Computed values

[HSE06 on r²SCAN geometries] amorphous InGaZnO4 of low density (4.75 g/cm³), In atom (neighbours O at 2.08, 2.09 and 2.16 Å; nearest metal Ga at 3.32 Å; 2.11 Å from the defect) with the most spin in its sphere at an O vacancy (charge +1; the missing O was bonded to 2 In and 1 Zn; nearest metals In at 2.1 Å, Zn at 2.5 Å, In at 2.5 Å, Ga at 3.1 Å and Ga at 3.6 Å) (remark: a learned potential made the glass; this form is never the stable one in HSE06): site-projected s spin magnetisation (PAW sphere) = 0.190 electrons, p component of the local spin magnetization in the PAW sphere = 0.087 electrons, d spin density integrated over the atom's PAW sphere = 0.004 electrons